1. TiO₂(B) (space group C2/m): r2SCAN+rVV10 K0 203 GPa; vs experiment: TiO2 (rutile, P42/mnm): bulk modulus = 216 GPa (isothermal)
2. MgPd₆In (space group Fm-3m): r²SCAN magnetization M 0.00 μ_B/atom
3. Cs₄TlBi₃ (space group Pmm2): r²SCAN magnetization M 0.00 μ_B/atom
4. ThCu2Al5 (space group Immm): r2SCAN, from the Fermi surface ⟨ωp⟩ 4.31 eV
5. popovite (Cu₅O₂(AsO₄)₂), (110) surface plane: r²SCAN ionisation energy 6.38 eV
6. Ba₂SrB₁₈ (space group P4/mmm), temperature: 1600: PET-MAD CTE anisotropy Δα (max − min over a, b and c) between 300 K and 1600 K, from MD using a universal MLIP 0.3 ×10⁻⁶ K⁻¹
7. Cu₂HgSnTe₂Se₂ (space group Fmm2): r²SCAN formation energy per atom -0.25 eV/atom
8. LiInAl4S8 (space group F-43m): r²SCAN magnetization M 0.00 μ_B/atom
9. MnFe₇ (space group I4/mmm), neutral missing Fe atom, under iron-rich conditions: r²SCAN formation enthalpy 1.70 eV
10. VNi₄Ge (space group C2/m), (110) surface plane: r²SCAN γ_surf 2.23 J m-2
11. ZrNb2C2 (space group R-3m): r²SCAN magnetization M 0.00 μ_B/atom
12. Li3V5O10 (space group P-1): r2SCAN+U formation energy per atom -2.45 eV/atom